Computed values

Na3Mn2Cl5F2 in C2/m by r2SCAN+U → calculated least direct gap 3.43 eV